Calculated properties

Task: estimate the r2SCAN+rVV10 result for the reaction iPrOH → OiPr* + H* (by O-H scission, opening one of the surface's Si-O bonds; iPrOH = isopropanol) on a-SiO2 with an OH site density of 4.1 sites/nm² (1.45 nm² cell) (remark: one patch of a glass that a learned potential made; the slab has a lower form).
Answer: Bader charge on the reacting Si atom in the transition state 3.35 e and Bader charge on the reacting H atom in the transition state 0.66 e

Task: estimate the r2SCAN+rVV10 result for the reaction N-SiH3* + N → N-SiH2* + NH (hydrogen abstraction by a radical; following N-H* + SiH3(NiPr2) → N-SiH3* + HNiPr2; the grafted Si is bonded to one NH of the surface) on (0001) surface of β-Si3N4 covered with NH2 (6.0 nm⁻²) and NH (6.0 nm⁻²) (1.50 nm² cell) (remark: charges from the smooth valence density).
Answer: net Bader charge of the reacting Si at the TS 2.35 e, net Bader charge of the reacting H at the TS -0.09 e and net Bader charge of the reacting N at the TS -0.26 e